CaMgSi2O6 (amorphous), reaction Mg-O + NH3 → Mg-NH2 + H-O of one molecule with one Mg-O bond, at one 2.19 Å bond picked as typical, with the attacked Mg bonded to 6 O, and the leaving O to 1 Si, 2 Mg and 1 Ca at angles of 93°, 113° and 138° to the bond, in the product by r2SCAN+rVV10 (remark: a learned potential made the glass; other bonds change too) -> separation between the Mg under attack and the departing O 3.12 Å, d(Mg–N) between the attacked atom and the N from the molecule 2.04 Å, distance d(N–H) between the molecule's N and the H being transferred 1.82 Å, distance between the leaving-group oxygen and the transferring hydrogen 1.00 Å
MgAl2O4 (amorphous), reaction Mg-O + HF → Mg-F + H-O of one molecule with one Mg-O bond, typical site, 2.32 Å Mg–O bond between the attacked Mg (bonded to 6 O) and the leaving O (bonded to 2 Al and 2 Mg, at 84°, 91° and 134° to the bond), product side by r2SCAN+rVV10 (remark: a learned potential made the glass; other bonds change too; the molecule falls apart with no barrier) -> separation between the Mg under attack and the departing O 3.06 Å, d(Mg–F) between the attacked atom and the F from the molecule 2.18 Å, distance d(F–H) between the molecule's F and the H being transferred 3.19 Å, distance between the leaving-group oxygen and the transferring hydrogen 1.00 Å